compound  system  method  remark  shortest distance from the molecule's H to the surface's Ti [Å]  net Bader charge of the adsorbed molecule [e]
non-crystalline TiO2 with 4.1 surface OH groups per square nanometer  H2 adsorbed on a full inhibitor layer of trimethoxy(propyl)silane (bound by Si(nPr)(OMe)3 + H* → SiC5H13O2* + CH4O; 2.0 per nm²), A = 1.46 nm² per cell  r2SCAN+rVV10  one patch of a glass that a learned potential made  2.49  0.01
pristine (100) surface of TiN  bis(cyclopentadienyl)dimethylhafnium adsorbed, A = 1.16 nm² per cell  r2SCAN+rVV10  -  2.43  -0.06